Computed values

amorphous SiO2 on amorphous InGaZnO4 (model 2), O atom (bonded to 2 Ga at 1.88 to 1.89 Å, 1 Zn at 2.04 Å and 1 In at 2.21 Å; 2.6 Å from the defect's centre; 2.2 Å into the amorphous InGaZnO4 from the interface) at an O vacancy with added F (charge +1; 4.0 Å into the amorphous InGaZnO4 from the interface) in a stack | r²SCAN ΔSCF on HSE06 geometries (remark: atoms' shifts narrowly missed their lab check; one small model of the interface; includes a wider rearrangement of the stack; atoms move off their sites) | E_B(O 1s, with defect) − E_B(O 1s, same atom without defect) 1.00 eV
amorphous Ga-Zn oxide (Ga:Zn = 1:1), O atom (of a hydroxyl; neighbours Ga at 1.88 Å (which has 5 O), Zn at 2.02 Å (4 O); H at 0.994 Å; 0.99 Å from the defect) at interstitial H (charge +1; as a hydroxyl; nearest metals Zn at 2.2 Å, Ga at 2.3 Å, Zn at 2.4 Å, Zn at 2.6 Å and Ga at 2.6 Å), 1 eV broadening, energy scale calibrated to ZnO's measured peak | r²SCAN with a full core hole (remark: such values missed their lab check; a learned potential made the glass) | oxygen K-edge photoabsorption onset (defined by σ reaching 0.25 Mb) 533.83 eV | O K-edge absorption centroid position in the 528–548 eV window 539.43 eV | energy of the absorption maximum in the single-peaked O K-edge spectrum 538.7 eV
gaseous Si(OtBu), name: (tert-butoxo)silicon | binary-encounter-Bethe (BEB) theory on G0W0 levels//ωB97X-D3(BJ) (remark: not checked against measurements) | ionization rate constant K_iz for Maxwellian electrons at T_e = 2 eV 1.1e-15 m³/s | ionization rate constant K_iz for Maxwellian electrons at T_e = 3 eV 5.7e-15 m³/s | ionization rate constant K_iz for Maxwellian electrons at T_e = 5 eV 2.8e-14 m³/s | ionization rate constant K_iz for Maxwellian electrons at T_e = 10 eV 1.3e-13 m³/s
adsorbate-free Rh(111), band of the antisymmetric Rh-O stretch of O bonded to C and three Rh (mixed with the skeletal bend at Rh bonded to O and 9 Rh; 2 modes per cell) at the reacting site before the step OMe* → O* + CH3* (earlier: OMe is adsorbed alone), 1.0 nm² surface cell | r²SCAN+rVV10 | average length of the stretching bonds 2.125 Å | bond-parallel Cartesian force constant k_∥ between the two bonded atoms 4.7 eV/Å² | band composition (share of the assigned motion) 64 %